Simulation summary

At the rVV10 level, Ag_Zn (site 1 of 2) in Zn₂In₂S₅ (R3m) (1 in 8) (remark: doubtful: the moment doesn't fit the electron count, so bands are partly filled on this k-mesh) shows a net spin moment of the cell of 0.553 μB and a largest spin moment on one atom of 0.108 μB.
According to r2SCAN+D3(BJ), a neutral Ge-on-I antisite (site 1 of 2) in Sr4GeTeI2 (P2/m) (32-atom cell) (remark: doubtful: the moment doesn't fit the electron count, so bands are partly filled on this k-mesh) has a net spin moment of the cell of 2 μB and a largest spin moment on one atom of 0.656 μB.
At the HSE06 level, neutral V_Bi in Cs₂AuBi (Cmcm) (32-atom cell) (remark: doubtful) shows a net spin moment of the cell of 1 μB.
According to rVV10, P substituting for O (1-fold site) in SeO2 (P212121) (1 in 16) has a net spin moment of the cell of 1 μB and a largest spin moment on one atom of 0.493 μB.
According to mBEEF, Bi substituting for Mg in MgGeP2 (I-42d) (1 in 10) has a net spin moment of the cell of 1 μB and a largest spin moment on one atom of 0.193 μB.
At the r2SCAN+D4 level, neutral V_P in CrVO4-type AlPO₄ (48-atom cell) shows a net spin moment of the cell of 5 μB and a largest spin moment on one atom of 1.269 μB.
At the r2SCAN level, Nb_Ti in Cr₂TiO₄ (C2/c) (1 in 4) shows a net spin moment of the cell of 1 μB and a largest spin moment on one atom of 3.126 μB.
At the PBEsol level, neutral V_H in CaZnAsH (R3̄m) (56-atom cell) (remark: doubtful: the moment doesn't fit the electron count, so bands are partly filled on this k-mesh) shows a net spin moment of the cell of 0.750 μB and a largest spin moment on one atom of 0.080 μB.
According to r2SCAN, Pb_Y (site 2 of 4) in Ba₃Y₄O₉ (R3) (1 in 8) (remark: doubtful) has a net spin moment of the cell of 1 μB.
At the r2SCAN level, Cu_Ti in baddeleyite-type TiO₂ (1 in 8) shows a net spin moment of the cell of 1 μB and a largest spin moment on one atom of 0.490 μB.
According to r2SCAN+rVV10, substitutional vanadium on the Hf site in Hf₂ZrTiSe₈ (C2/m) (1 in 8) (remark: doubtful: the moment doesn't fit the electron count, so bands are partly filled on this k-mesh) has a net spin moment of the cell of 1.75 μB and a largest spin moment on one atom of 1.718 μB.
At the r2SCAN+rVV10 level, Co_Hg in tiemannite (HgSe) (12.5% Co) shows a net spin moment of the cell of 2.969 μB and a largest spin moment on one atom of 2.439 μB.
According to LDA, Ba_Rb in Rb₂PdH₄ (I4/mmm) (1 in 8) (remark: doubtful) has a net spin moment of the cell of 0.000 μB and a largest spin moment on one atom of 0.000 μB.
According to PBEsol, a neutral As vacancy (site 8 of 8) in In7AlAs8 (R3m) (48-atom cell) (remark: doubtful) has a net spin moment of the cell of 0.122 μB and a largest spin moment on one atom of 0.014 μB.
At the r2SCAN level, P_O (next to 1 Cd and 3 Zn) in CdZn₄O₅ (I4̄) (1 in 15) shows a net spin moment of the cell of 1 μB and a largest spin moment on one atom of 0.332 μB.
According to HSE06, Se_N in CuBC₄N₄ (P4̄3m) (25% Se) has a net spin moment of the cell of 1 μB and a largest spin moment on one atom of 0.351 μB.
According to LAK, N_O (3-fold site) in LuBiO₄ (C2/c) (1 in 16) has a net spin moment of the cell of 1 μB and a largest spin moment on one atom of 0.635 μB.
At the HSEsol level, Sn_Al (next to 1 As and 3 P) in Al₅P₂As₂Sb (Cm) (1 in 15) (remark: doubtful) shows a net spin moment of the cell of 1 μB.
At the WC level, Bi substituting for Si in Li2CdSiO4 (Pmn21) (1 in 4) shows a net spin moment of the cell of 0.937 μB and a largest spin moment on one atom of 0.142 μB.
At the vdW-DF-C09 level, Mo_Fe in α-BiFeO₃ (1 in 6) shows a net spin moment of the cell of 2.062 μB and a largest spin moment on one atom of 3.719 μB.
According to r2SCAN, neutral V_Mg (site 2 of 2) in Mg₂CdO₃ (Cc) (36-atom cell) has a net spin moment of the cell of 2 μB and a largest spin moment on one atom of 0.506 μB.
At the PBEsol level, As substituting for S in UOS (P4/nmm) (1 in 8) shows a net spin moment of the cell of 14.35 μB and a largest spin moment on one atom of 1.536 μB.
According to TM, Ge_Sb in La₃Mn₂Sb₃O₁₄ (R3̄m) (1 in 6) has a net spin moment of the cell of 19 μB and a largest spin moment on one atom of 4.460 μB.
At the r2SCAN level, P_S (site 2 of 2) in Na₃BS₃ (C2/c) (1 in 12) shows a net spin moment of the cell of 1 μB and a largest spin moment on one atom of 0.268 μB.